An O atom (neighbours Ga at 1.86 Å (which has 3 O), Zn at 2.01 Å (4 O), In at 2.22 Å (5 O); 3.04 Å from the defect) at an O vacancy (charge +1; the missing O was bonded to 2 In and 1 Ga; nearest metals Ga at 1.8 Å, In at 2.3 Å, In at 2.6 Å, Zn at 2.7 Å and Ga at 3.1 Å) in amorphous InGaZnO4 of low density (4.75 g/cm³) was studied in HSE06 on r2SCAN geometries (remark: a learned potential made the glass; this form is never the stable one in HSE06), where its net s spin on the atom (in its PAW sphere) equals 0.005 electrons and its net p spin on the atom (in its PAW sphere) equals 0.064 electrons.